DFT results

With r²SCAN, we obtain for monoclinic InSb3S6 (space group No. 12) a high-frequency dielectric constant ε_∞ of 12.54.
With r2SCAN0, we obtain for tetragonal CaWO4 (space group No. 141) a high-frequency dielectric constant ε_∞ of 2.91, a wavenumber of the lowest optical phonon at the Γ point of 73 1/cm and a highest optical phonon frequency for q → 0 including the nonanalytic term of 1019 1/cm. Measurements on CaWO4 (scheelite, I41/a) find an electronic permittivity of 3.75 (along c).
With PBE0, we obtain for triclinic ordered CaHf0.25Ti0.75SiO5 (space group No. 2) a high-frequency dielectric constant ε_∞ of 3.61, a wavenumber of the lowest optical phonon at the Γ point of -165 1/cm and a highest optical phonon frequency for q → 0 including the nonanalytic term of 1041 1/cm.
Calculations on monoclinic KHI2 (space group No. 12) with r2SCANh yield a high-frequency dielectric constant ε_∞ of 2.94, a wavenumber of the lowest optical phonon at the Γ point of 36 1/cm and a highest optical phonon frequency for q → 0 including the nonanalytic term of 1236 1/cm.
Calculations on TiSnO3 (space group R3m) with r2SCANh yield a high-frequency dielectric constant ε_∞ of 6.34, a wavenumber of the lowest optical phonon at the Γ point of 121 1/cm and a highest optical phonon frequency for q → 0 including the nonanalytic term of 734 1/cm.
With r²SCAN, we obtain for orthorhombic Bi4Sb2O9 (space group No. 39) a high-frequency dielectric constant ε_∞ of 6.07.
Calculations on AlCrV2O8 (space group P-1) with HSE06, on the structure from r2SCAN+U yield a high-frequency dielectric constant ε_∞ of 4.97.
With B3LYP, we obtain for NaLiAlBTe4 (space group I-4) a high-frequency dielectric constant ε_∞ of 5.79, a wavenumber of the lowest optical phonon at the Γ point of 52 1/cm and a highest optical phonon frequency for q → 0 including the nonanalytic term of 505 1/cm.
Calculations on triclinic ordered CsRb1.5K0.5TaO4 (space group No. 1) with PBE0 yield a high-frequency dielectric constant ε_∞ of 2.55, a wavenumber of the lowest optical phonon at the Γ point of 26 1/cm and a highest optical phonon frequency for q → 0 including the nonanalytic term of 857 1/cm.
Calculations on tetragonal Li2MgSiTe4 (space group No. 82) with r²SCAN yield a high-frequency dielectric constant ε_∞ of 5.49, a wavenumber of the lowest optical phonon at the Γ point of 47 1/cm and a highest optical phonon frequency for q → 0 including the nonanalytic term of 368 1/cm.
With HSE06, on the structure from r2SCAN+U, we obtain for monoclinic GdTiMoO6 (space group No. 14) a high-frequency dielectric constant ε_∞ of 5.53.
Calculations on Li2Ge2TeSe2 (space group R-3m) with r²SCAN yield a high-frequency dielectric constant ε_∞ of 15.60.
With HSEsol, we obtain for monoclinic ordered Ga0.6Al0.4As (space group No. 5) a high-frequency dielectric constant ε_∞ of 9.65, a wavenumber of the lowest optical phonon at the Γ point of 96 1/cm and a highest optical phonon frequency for q → 0 including the nonanalytic term of 383 1/cm.
Calculations on rhombohedral LiBiO3 (space group No. 148) with r²SCAN yield a high-frequency dielectric constant ε_∞ of 4.49, a wavenumber of the lowest optical phonon at the Γ point of 91 1/cm and a highest optical phonon frequency for q → 0 including the nonanalytic term of 599 1/cm.
With r²SCAN, we obtain for triclinic MnSi4P5 (space group No. 1) a high-frequency dielectric constant ε_∞ of 18.52, a min. optical phonon freq. of 115 1/cm, a highest optical phonon frequency for q → 0 including the nonanalytic term of 531 1/cm, a maximum refractive index n over all polarization directions of 4.54 and an average Born effective charge of Mn of -7.58 e.
With r2SCANh, we obtain for trigonal Zn4TiMo6N12 (space group No. 149) a high-frequency dielectric constant ε_∞ of 13.56, a wavenumber of the lowest optical phonon at the Γ point of 63 1/cm and a highest optical phonon frequency for q → 0 including the nonanalytic term of 766 1/cm.
Calculations on monoclinic ThZr2GeO8 (space group No. 8) with r²SCAN yield a high-frequency dielectric constant ε_∞ of 4.54, a wavenumber of the lowest optical phonon at the Γ point of 95 1/cm, a highest optical phonon frequency for q → 0 including the nonanalytic term of 789 1/cm and an average frequency ω_avg of the polar lattice vibrations of 136 1/cm.
Calculations on CsZr2Ti3NbO13 (space group P-1) with r2SCANh yield a high-frequency dielectric constant ε_∞ of 3.32, a wavenumber of the lowest optical phonon at the Γ point of 20 1/cm and a highest optical phonon frequency for q → 0 including the nonanalytic term of 980 1/cm.
Calculations on cubic CuCo4InSe8 (space group No. 216) with r²SCAN yield a high-frequency dielectric constant ε_∞ of 16.92, a min. optical phonon freq. of 93 1/cm, a highest optical phonon frequency for q → 0 including the nonanalytic term of 294 1/cm, a maximum refractive index n over all polarization directions of 4.11 and an average Born effective charge of In of 2.33 e.
Calculations on cubic Ba2NiUO6 (space group No. 225) with HSE06, on the structure from r2SCAN+U yield a high-frequency dielectric constant ε_∞ of 4.38.
With r2SCANh, we obtain for tetragonal ZnTa2O6 (space group No. 137) a high-frequency dielectric constant ε_∞ of 4.91, a wavenumber of the lowest optical phonon at the Γ point of -49 1/cm and a highest optical phonon frequency for q → 0 including the nonanalytic term of 939 1/cm.
With HSE, we obtain for Ra(N3)F (space group P4/nmm) a high-frequency dielectric constant ε_∞ of 2.64, a wavenumber of the lowest optical phonon at the Γ point of 49 1/cm and a highest optical phonon frequency for q → 0 including the nonanalytic term of 2306 1/cm.
Calculations on TiV2O7 (space group R-3) with r2SCAN+U yield a high-frequency dielectric constant ε_∞ of 4.75, a wavenumber of the lowest optical phonon at the Γ point of 23 1/cm, a highest optical phonon frequency for q → 0 including the nonanalytic term of 1062 1/cm and a spectral width with ε′ < 0 between 770 and 1250 cm⁻¹ of 233 1/cm.
Calculations on orthorhombic CsSn2I5 (space group No. 65) with r²SCAN yield a high-frequency dielectric constant ε_∞ of 8.35.
Calculations on rhombohedral LiNbMoO6 (space group No. 146) with r2SCANh yield a high-frequency dielectric constant ε_∞ of 4.06, a wavenumber of the lowest optical phonon at the Γ point of 184 1/cm and a highest optical phonon frequency for q → 0 including the nonanalytic term of 895 1/cm.
With r2SCANh, we obtain for trigonal Ca5Ta4O15 (space group No. 165) a high-frequency dielectric constant ε_∞ of 4.06, a wavenumber of the lowest optical phonon at the Γ point of -119 1/cm and a highest optical phonon frequency for q → 0 including the nonanalytic term of 945 1/cm.
Calculations on SrCl2F4 (space group Fddd) with PBE0 yield a high-frequency dielectric constant ε_∞ of 2.45, a wavenumber of the lowest optical phonon at the Γ point of 41 1/cm and a highest optical phonon frequency for q → 0 including the nonanalytic term of 610 1/cm.
Calculations on orthorhombic CdTiO3 (space group No. 26) with r2SCANh yield a high-frequency dielectric constant ε_∞ of 5.71, a wavenumber of the lowest optical phonon at the Γ point of 39 1/cm and a highest optical phonon frequency for q → 0 including the nonanalytic term of 802 1/cm.
Calculations on Sr2Ti3O8 (space group Cmm2) with r²SCAN yield a high-frequency dielectric constant ε_∞ of 5.27, a wavenumber of the lowest optical phonon at the Γ point of 68 1/cm, a highest optical phonon frequency for q → 0 including the nonanalytic term of 852 1/cm, a wavenumber of the lowest infrared-active vibration of 68 1/cm and a Δn(0) of 10.
With r2SCANh, we obtain for monoclinic TiTaO3N (space group No. 4) a high-frequency dielectric constant ε_∞ of 6.96, a wavenumber of the lowest optical phonon at the Γ point of 140 1/cm and a highest optical phonon frequency for q → 0 including the nonanalytic term of 868 1/cm.
With r2SCAN+U, we obtain for monoclinic V2Mo3O14 (space group No. 13) a high-frequency dielectric constant ε_∞ of 5.20, a min. optical phonon freq. of 40 1/cm, a highest optical phonon frequency for q → 0 including the nonanalytic term of 1069 1/cm, a maximum refractive index n over all polarization directions of 2.50 and a maximum principal-axis Born charge Z* for Mo of 11.93 e.
With HSE, we obtain for tetragonal Cs2Tl8Al10HfGe9O40 (space group No. 81) a high-frequency dielectric constant ε_∞ of 2.67, a wavenumber of the lowest optical phonon at the Γ point of 17 1/cm and a highest optical phonon frequency for q → 0 including the nonanalytic term of 976 1/cm.